Simulation summary

- Nb₃B₂ (space group P4/mbm, #127), (100) surface plane, 9.2 Å film: DFT-PBEsol WF 3.99 eV; vs measured: Nb3B2 (P4/mbm): work function 3.35 eV (extrapolated to 0 K from linear high-temperature dependence)
- RuPdSi₄ (space group R-3m, #166), (11-20) surface plane, 6.1 Å film: DFT-r2SCAN WF 4.72 eV
- IrNiSi₂ (space group Pmm2, #25), (110) surface plane, 8.9 Å film: RPBE WF 4.70 eV
- HfTi2N3 (space group I4/mmm), (110) surface, 4.4 Å film: DFT-PBEsol WF 2.31 eV